Q: What does PBE0-D3(BJ)//ωB97X-D3(BJ) give for the entrance-channel complex of the gas-phase W(CH$_3$O)$_2$Cl$_3$ + CH$_3$OH → W(CH$_3$O)$_3$Cl$_2$ + HCl protolysis (2S+1 = 2) (remark: not checked against measurements; strong spin-orbit coupling is left out)?
A: The relative enthalpy at 298 K (vs. separated reactants) is -88.1 kJ mol⁻¹.

Q: What does r2SCAN-D4//ωB97X-D3(BJ) give for the product complex of the gas-phase protolysis CrO2Cl2 + N2H4 → CrO2(NH2NH)Cl + HCl (singlet) (remark: not checked against measurements; spin-contaminated)?
A: The relative enthalpy at 298 K (vs. separated reactants) is -43.9 kJ mol⁻¹.